At the GGA-PBEsol level, PtNi2 in I4/mmm shows a lowest zone-center optical phonon frequency (negative if imaginary) of 142.8 1/cm.
At the rev-vdW-DF2 level, SrO in P4/nmm shows a lowest zone-center optical phonon frequency (negative if imaginary) of 130.5 1/cm.
At the GGA-PBEsol level, beta-MoGe2 in I4/mmm (-1% biaxial strain parallel to (001)) shows a lowest zone-center optical phonon frequency (negative if imaginary) of 199.0 1/cm.
According to MACE-MPA-0 (machine-learned potential), AgCuIn in Imma has a lowest zone-center optical phonon frequency (negative if imaginary) of -39.17 1/cm.
According to GGA-PBE, SiGe2C in P-4m2 (uniaxial strain ε = +1% along [100]) has a lowest zone-center optical phonon frequency (negative if imaginary) of 126.0 1/cm.
At the GGA-PBE level, B6P in R-3m (uniaxial strain ε = +1% along [0001]) shows a lowest zone-center optical phonon frequency (negative if imaginary) of 328.4 1/cm, a relative permittivity ε_r (electronic contribution, averaged over directions) of 7.542, an orientationally averaged refractive index in the long-wavelength limit of 2.746 and an optical anisotropy Δn (n_e − n_o) of 0.005. In experiments on unstrained B6P (R-3m), the refractive index is 2.8 (at 589 nm, in the basal plane, 300 K).
At the DFT-LDA level, hexagonal diamond Si shows a lowest zone-center optical phonon frequency (negative if imaginary) of 95.14 1/cm.
According to GGA-PBE, ordered HgSe0.5Te0.5 in P-4m2 (+1.8% shear, axes [110] and [001]) has a lowest zone-center optical phonon frequency (negative if imaginary) of 16.13 1/cm.
At the PET-OMat-S (machine-learned potential) level, As2AlN3 in R3 shows a lowest zone-center optical phonon frequency (negative if imaginary) of -362.0 1/cm.
According to PBE+D3, HgTe in P3221 (+2.25% biaxial strain parallel to (0001)) has a lowest zone-center optical phonon frequency (negative if imaginary) of 25.20 1/cm.
At the PET-OMat-S (machine-learned potential) level, NaLi2 in Fd-3m (at 2.5 GPa) shows a lowest zone-center optical phonon frequency (negative if imaginary) of 36.92 1/cm.
According to r²SCAN, a two-dimensional (2D) nanosheet of MoReS4 has a lowest zone-center optical phonon frequency (negative if imaginary) of 116.1 1/cm.
According to SevenNet-0 (machine-learned potential), BeHg2ZnTe4 in Pmm2 has a lowest zone-center optical phonon frequency (negative if imaginary) of 23.67 1/cm.
At the DFT-LDA level, CuAu-ordered InGaSb2 in P-4m2 (+0.5% biaxial strain in the (001) plane) shows a lowest zone-center optical phonon frequency (negative if imaginary) of 43.45 1/cm.
According to GGA-PBEsol, ordered CsI0.5Br0.5 in Fm-3m (+0.8% biaxial strain parallel to (001)) has a lowest zone-center optical phonon frequency (negative if imaginary) of 51.87 1/cm and a relative permittivity ε_r (electronic contribution, averaged over directions) of 3.290.
At the GFN1-xTB (tight binding) level, ordered W0.5Mo0.5S1.25Se0.75 in P3m1 (+3.6% biaxial strain parallel to (0001)) (remark: doubtful: it relaxed to a cell whose proportions differ from the given one's by over 8%) shows a lowest zone-center optical phonon frequency (negative if imaginary) of 13.06 1/cm.